An O atom (bonded to 3 Ga; 3.42 Å from the defect) at an O vacancy (charge +2; the missing O was bonded to 3 Ga; nearest metals Ga at 2.3 Å, Ga at 2.3 Å, Ga at 2.5 Å, Ga at 3.1 Å and Ga at 3.1 Å) in am-Ga2O3 was studied in r2SCAN (remark: not checked against measurements; a learned potential made the glass; without the cell's charged background, about 0.2 eV higher per unit of positive charge; with the core hole its sign may differ), where its initial-state contribution to the O 1s binding energy shift from the average over O atoms in the defect-free film equals 0.31 eV and its initial-state ΔBE(O 1s) vs. the same atom without the defect equals 0.69 eV. Within r2SCAN, an O atom (bonded to 2 In and 2 Zn; 3.22 Å from the defect) at an O vacancy (charge +2; the missing O was bonded to 2 In and 1 Zn; nearest metals In at 2.1 Å, Zn at 2.4 Å, In at 3.0 Å, Zn at 3.0 Å and In at 3.2 Å) in amorphous oxide of In and Zn in the atomic ratio 2:1 (remark: not checked against measurements; a learned potential made the glass; includes a lasting rearrangement of the glass; without the cell's charged background, about 0.2 eV higher per unit of positive charge; with the core hole its sign may differ) is found to have an initial-state contribution to the O 1s binding energy shift from the average over O atoms in the defect-free film of 0.15 eV and an initial-state ΔBE(O 1s) vs. the same atom without the defect of -0.02 eV. An O atom (bonded to 1 In and 2 Ga; to 2 In and 1 Ga without the defect; 3.68 Å from the defect) at interstitial H (charge +1; as a hydroxyl; nearest metals Ga at 2.4 Å, Ga at 2.5 Å, Ga at 2.9 Å, Ga at 2.9 Å and In at 3.4 Å) in amorphous oxide with a metal composition of In:Ga:Zn = 2:3:1 was studied in r2SCAN (remark: not checked against measurements; a learned potential made the glass; without the cell's charged background, about 0.2 eV higher per unit of positive charge; with the core hole its sign may differ), where its initial-state contribution to the O 1s binding energy shift from the average over O atoms in the defect-free film equals -0.02 eV and its initial-state ΔBE(O 1s) vs. the same atom without the defect equals 0.48 eV. Within r2SCAN, an O atom (bonded to 2 In and 2 Zn; 2.91 Å from the defect) at an O vacancy (charge +2; the missing O was bonded to 4 Zn; nearest metals Zn at 2.5 Å, Zn at 2.6 Å, Zn at 2.6 Å, Zn at 2.9 Å and Zn at 3.0 Å) in amorphous oxide with a metal composition of In:Ga:Zn = 5:1:6 (remark: not checked against measurements; a learned potential made the glass; without the cell's charged background, about 0.2 eV higher per unit of positive charge; with the core hole its sign may differ) is found to have an initial-state contribution to the O 1s binding energy shift from the average over O atoms in the defect-free film of 0.11 eV and an initial-state ΔBE(O 1s) vs. the same atom without the defect of 0.08 eV. An O atom (bonded to 3 Ga; 3.05 Å from the defect) at interstitial H (charge -1; as a hydroxyl; nearest metals Ga at 2.4 Å, Ga at 2.5 Å, Ga at 2.6 Å, Ga at 2.8 Å and Zn at 3.0 Å) in amorphous oxide of Ga and Zn in the atomic ratio 2:1 was studied in r2SCAN (remark: not checked against measurements; a learned potential made the glass; metals trap two of the electrons; includes a lasting rearrangement of the glass; without the cell's charged background, about 0.2 eV higher per unit of positive charge; with the core hole its sign may differ), where its initial-state contribution to the O 1s binding energy shift from the average over O atoms in the defect-free film equals 0.65 eV and its initial-state ΔBE(O 1s) vs. the same atom without the defect equals 0.01 eV. Within r2SCAN, an O atom (bonded to 1 In, 1 Ga and 1 Zn; 3.99 Å from the defect) at an O vacancy holding two H (charge +2; as one H on metal and a hydroxyl; the missing O was bonded to 3 In and 1 Zn; nearest metals In at 2.0 Å, Zn at 2.3 Å, In at 2.4 Å, In at 2.8 Å and Zn at 2.8 Å) in amorphous oxide with a metal composition of In:Ga:Zn = 2:1:3 (remark: not checked against measurements; a learned potential made the glass; without the cell's charged background, about 0.2 eV higher per unit of positive charge; with the core hole its sign may differ) is found to have an initial-state contribution to the O 1s binding energy shift from the average over O atoms in the defect-free film of 0.06 eV and an initial-state ΔBE(O 1s) vs. the same atom without the defect of 0.07 eV. An O atom (bonded to 1 Ga and 3 Zn; 2.94 Å from the defect) at an O vacancy (charge +2; the missing O was bonded to 1 Ga and 3 Zn; nearest metals Zn at 2.2 Å, Zn at 2.4 Å, Zn at 2.8 Å, Ga at 2.9 Å and Ga at 3.1 Å) in amorphous oxide of Ga and Zn in the atomic ratio 1:5 was studied in r2SCAN (remark: not checked against measurements; a learned potential made the glass; includes a lasting rearrangement of the glass; without the cell's charged background, about 0.2 eV higher per unit of positive charge; with the core hole its sign may differ), where its initial-state contribution to the O 1s binding energy shift from the average over O atoms in the defect-free film equals 0.66 eV and its initial-state ΔBE(O 1s) vs. the same atom without the defect equals 0.41 eV. An O atom (bonded to 3 In and 1 Ga; to 2 In and 1 Ga without the defect; 3.97 Å from the defect) at interstitial H (charge -1; as H on metal; nearest metals In at 1.8 Å, Ga at 2.1 Å, In at 2.7 Å, In at 2.9 Å and In at 3.3 Å) in amorphous oxide of In and Ga in the atomic ratio 3:1 was studied in r2SCAN (remark: not checked against measurements; a learned potential made the glass; usually not the lowest form at this charge; without the cell's charged background, about 0.2 eV higher per unit of positive charge; with the core hole its sign may differ), where its initial-state contribution to the O 1s binding energy shift from the average over O atoms in the defect-free film equals -0.28 eV and its initial-state ΔBE(O 1s) vs. the same atom without the defect equals -0.24 eV. Within r2SCAN, an O atom (bonded to 3 In and 1 Zn; 2.30 Å from the defect) at an O vacancy (charge +2; the missing O was bonded to 3 In and 1 Zn; nearest metals Zn at 2.1 Å, In at 2.4 Å, In at 2.5 Å, In at 2.6 Å and In at 3.1 Å) in amorphous oxide of In and Zn in the atomic ratio 5:1 (remark: not checked against measurements; a learned potential made the glass; without the cell's charged background, about 0.2 eV higher per unit of positive charge; with the core hole its sign may differ) is found to have an initial-state contribution to the O 1s binding energy shift from the average over O atoms in the defect-free film of 0.31 eV and an initial-state ΔBE(O 1s) vs. the same atom without the defect of 0.55 eV. An O atom (neighbours Ga at 1.84 Å (which has 4 O), Ga at 1.93 Å (5 O), Zn at 2.12 Å (3 O), Zn at 2.23 Å (4 O); 2.57 Å from the defect) at interstitial H (charge -1; as H on metal; nearest metals Zn at 1.7 Å, Zn at 1.7 Å, Zn at 2.8 Å, Zn at 3.1 Å and Ga at 3.2 Å) in amorphous oxide of Ga and Zn in the atomic ratio 1:1 was studied in r2SCAN (remark: not checked against measurements; a learned potential made the glass; usually not the lowest form at this charge; without the cell's charged background, about 0.2 eV higher per unit of positive charge; with the core hole its sign may differ), where its initial-state contribution to the O 1s binding energy shift from the average over O atoms in the defect-free film equals -0.31 eV and its initial-state ΔBE(O 1s) vs. the same atom without the defect equals -0.78 eV. An O atom (bonded to 4 Zn; 2.62 Å from the defect) at interstitial H (charge -1; as H on metal; nearest metals Zn at 1.6 Å, In at 1.9 Å, Zn at 2.2 Å, Zn at 3.1 Å and In at 3.2 Å) in amorphous oxide of In and Zn in the atomic ratio 1:5 was studied in r2SCAN (remark: not checked against measurements; a learned potential made the glass; usually not the lowest form at this charge; includes a lasting rearrangement of the glass; without the cell's charged background, about 0.2 eV higher per unit of positive charge; with the core hole its sign may differ), where its initial-state contribution to the O 1s binding energy shift from the average over O atoms in the defect-free film equals 0.12 eV and its initial-state ΔBE(O 1s) vs. the same atom without the defect equals 0.31 eV. Within r2SCAN, an O atom (bonded to 2 Ga and 1 Zn; 3.47 Å from the defect) at interstitial H (charge +1; as a hydroxyl; nearest metals In at 2.7 Å, In at 2.8 Å, In at 3.0 Å, Ga at 3.2 Å and Ga at 3.3 Å) in InGaZnO4 in a low-density amorphous state at 5.53 g/cm³ (remark: not checked against measurements; a learned potential made the glass; includes a lasting rearrangement of the glass; without the cell's charged background, about 0.2 eV higher per unit of positive charge; with the core hole its sign may differ) is found to have an initial-state contribution to the O 1s binding energy shift from the average over O atoms in the defect-free film of 0.17 eV and an initial-state ΔBE(O 1s) vs. the same atom without the defect of 0.53 eV.